Computed values

| crystal | case | method | remark | ²⁷Al isotropic hyperfine coupling constant [MHz] | ²⁷Al dipolar hyperfine coupling b (A∥ = a_iso + 2b) [MHz] |
|---|---|---|---|---|---|
| aluminum nitride | Hf_Al–Vac_N, charge -1, spin 1/2, about C1 symmetry, nucleus: Al with 4 N at 1.87 to 1.90 Å, 5.3 Å from the atom with the most spin | PBEsol on HSE06 geometries | the isotropic part lacks core polarization | 32.8 | 1.82 |
| α-aluminium oxide | Pt_Al defect, charge -1, spin 1, about C3 symmetry, nucleus: Al with 6 O at 1.84 to 2.01 Å, 2.81 Å from the atom with the most spin, mean of 3 alike | HSE | the isotropic part lacks core polarization | -3.05 | 0.65 |